Computed values

Q: What does TASK give for orthorhombic SrO2 in Pnma (ε_biax = +1.6% in the (001) plane)?
A: The onset of strong absorption (10 per μm) is 7.647 eV, the reflectance at 589 nm is 5.080 %, the refractive index at 589 nm is 1.582, the extinction coefficient at 589 nm is 0.000, the refractive index at 193 nm is 1.699 and the extinction coefficient at 193 nm is 0.027.

Q: What does r2SCAN give for CdZnPbO4 in P2/m (on the lattice of CdZnSnO4)?
A: The onset of strong absorption (10 per μm) is 2.641 eV, the reflectance at 589 nm is 18.31 %, the refractive index at 589 nm is 2.454, the extinction coefficient at 589 nm is 0.295, the refractive index at 193 nm is 2.157 and the extinction coefficient at 193 nm is 0.870.

Task: estimate the PBEsol result for tetragonal SbGaO2Se in P4mm (ε_biax = +0.75% in the (001) plane).
Answer: onset of strong absorption (10 per μm) 2.224 eV, reflectance at 589 nm 34.44 %, refractive index at 589 nm 3.801, extinction coefficient at 589 nm 0.377, refractive index at 193 nm 1.558 and extinction coefficient at 193 nm 2.014

Task: estimate the PBEsol result for rhombohedral LuBiC3N6 in R3.
Answer: onset of strong absorption (10 per μm) 2.803 eV, reflectance at 589 nm 20.32 %, refractive index at 589 nm 2.642, extinction coefficient at 589 nm 0.000, refractive index at 193 nm 1.746 and extinction coefficient at 193 nm 1.056

Task: estimate the GW (G0W0@HSE06) result for cubic ordered Hg0.75Cd0.25S in P-43m.
Answer: onset of strong absorption (10 per μm) 1.977 eV, reflectance at 589 nm 22.91 %, refractive index at 589 nm 2.732, extinction coefficient at 589 nm 0.497, refractive index at 193 nm 2.529 and extinction coefficient at 193 nm 1.160

Q: What does RS-DDH give for wolframite-type GaTaO4?
A: The onset of strong absorption (10 per μm) is 5.993 eV, the reflectance at 589 nm is 12.36 %, the refractive index at 589 nm is 2.084, the extinction coefficient at 589 nm is 0.000, the refractive index at 193 nm is 3.019 and the extinction coefficient at 193 nm is 0.445.

Task: estimate the MS0 result for rhombohedral MgY2HfO6 in R3.
Answer: onset of strong absorption (10 per μm) 5.723 eV, reflectance at 589 nm 11.22 %, refractive index at 589 nm 2.007, extinction coefficient at 589 nm 0.000, refractive index at 193 nm 2.885 and extinction coefficient at 193 nm 0.590

Task: estimate the r2SCAN result for M'-LuTaO4 in P2/c (-1.5% biaxial strain in the (010) plane).
Answer: onset of strong absorption (10 per μm) 5.089 eV, reflectance at 589 nm 14.07 %, refractive index at 589 nm 2.200, extinction coefficient at 589 nm 0.000, refractive index at 193 nm 2.534 and extinction coefficient at 193 nm 0.928